First-principles data

LAK on r²SCAN geometries gives an O atom (bonded to 2 In and 2 Ga; 2.49 Å from the defect) at an O vacancy holding one H (charge -1; as H on metal; the missing O was bonded to 2 Ga and 1 Zn; nearest metals Ga at 1.7 Å, Ga at 1.9 Å, Zn at 2.4 Å, Ga at 2.6 Å and Ga at 3.7 Å) in amorphous mixed oxide of indium, gallium and zinc in the atomic proportions 2:1:1 (remark: such values missed their lab check; a learned potential made the glass; the structure isn't a minimum in HSE06; metals trap two of the electrons, and in HSE06 such forms are almost never as stable as charge +1) a ¹⁷O QCC (C_Q) of 1.83 MHz.

DFT-r2SCAN predicts that magnesium on the aluminum sublattice at a threading screw dislocation with b = [0001] in aluminium nitride (AlN) (space group P6_3mc, hexagonal) (b = [0001], u = [0001], lowest-energy core of those found, linear defect density 1/(10.0 Å)) (remark: this method missed its lab check in Si) has an Eb to the dislocation (Eb > 0 attractive), EF − E_VBM = 1.18 eV of 2.35 eV and an Eb to the dislocation (Eb > 0 attractive), EF − E_VBM = 3.33 eV of 1.90 eV.

DFT-r2SCAN predicts that a Ga atom (bonded to 6 O; 3.65 Å from the defect) at an O vacancy (charge 0; the missing O was bonded to 4 In; nearest metals In at 1.7 Å, In at 2.3 Å, In at 2.6 Å, In at 2.7 Å and Ga at 3.4 Å) in amorphous mixed oxide of indium, gallium and zinc in the atomic proportions 10:1:1 (remark: not checked against measurements; a learned potential made the glass; it may ionize in a larger cell; with the core hole its sign may differ) has a ΔEB(Ga 1s, initial state) with respect to the pristine-film Ga average of 0.04 eV and an initial-state ΔBE(Ga 1s) vs. the same atom without the defect of 0.14 eV.

DD-PBE0 gives a peroxo defect of charge +2 arising from hole self-trapping in noncrystalline In-Ga oxide (In:Ga molar ratio 2:1) (residing within a few Å of an O atom with states at the top of the valence band, original first shell: 2 Ga at 1.86 and 1.87 Å, 1 In at 2.15 Å) (remark: a learned potential made the glass; not checked against measurements, and a related check on crystals missed; one site in one model) a (2+/0) charge transition level below the CBM of 1.65 eV and a (2+/0) charge transition level above the VBM of 1.64 eV.

r²SCAN+rVV10 gives the reaction O-H* + O-Hf(OMe)3* → (O)2Hf(OMe)2* + MeOH (later ligand exchange; following O-H* + Hf(OMe)4 → O-Hf(OMe)3* + MeOH; the grafted Hf is bonded to one O and two OH of the surface) on a-SiO2 surface, OH coverage 4.1 nm⁻² (periodic surface cell, 1.45 nm²) (remark: one patch of a glass that a learned potential made) a transition-state interatomic distance of the H–O bond made in the reaction of 1.26 Å, a transition-state interatomic distance of the O–H bond broken in the reaction of 1.16 Å, a transition-state interatomic distance of the Hf–O bond broken in the reaction of 2.08 Å and a lower bound on the imaginary frequency of the transition state of 607 cm⁻¹.

HSE06 on r²SCAN geometries predicts that an O atom (bonded to 2 In, 1 Ga and 1 Zn; 3.57 Å from the defect) at an O vacancy (charge +2; the missing O was bonded to 2 In and 2 Zn; nearest metals Zn at 1.8 Å, In at 2.3 Å, Zn at 2.9 Å, In at 2.9 Å and Zn at 3.2 Å) in amorphous In-Ga-Zn oxide (In:Ga:Zn = 2:1:2) (remark: such values missed their lab check; a learned potential made the glass) has a ¹⁷O QCC (C_Q) of -3.88 MHz.

HISS gives substitutional N on the O site (N_O) in baddeleyite-type hafnium dioxide (at the O site with 3 Hf neighbors (average distance 2.08 Å), spin moment 1 μB in the +6 charge state and 0 μB in the +5 charge state, with the +5 charge state in a metastable structure) (remark: it has rearranged away from the named sites; an unsure charge correction; such values missed their lab check) a vertical photoluminescence energy for electron capture at charge +6 of 3.68 eV.

RPBE//r²SCAN+rVV10 gives the removal of one surface atom as CuH(g) on H/Cu(111) with 1.5 H atoms nm⁻² adsorbed on the originally clean surface (0.66 nm^2 surface supercell) (remark: not checked against measurements; an upper bound) a removal energy at the easiest site found, with any ligands taken from the surface of 3.29 eV.